Computed values

We ran DFT-r2SCAN on MnAl2Si (P63/mmc) and found that its bulk modulus is 132 GPa.

When Hf3Ge2(110) on top of CsS(101) is calculated with r2SCAN+rVV10, the minimum distance across the interface d_min is 2.61 Å and the interface dipole potential step ΔV is 3.26 eV.

We ran r2SCAN+rVV10 on WTe2 on In2Se3-oct (remark: unreliable, as it has next to no gap) and found that its binding energy between the layers is 16.2 meV/Å^2, its vertical distance between the layers is 3.66 Å and its potential step due to the interface dipole is -0.800 eV.

We ran a dielectric-dependent hybrid + SOC on the interface of β-Ga2O3 with β-AlGa0.5In0.5O3 grown on β-AlGa0.5In0.5O3(010) (remark: this method failed a lab check: barrier for holes) and found that its hole barrier from β-Ga2O3 into β-AlGa0.5In0.5O3 is 0.0796 eV.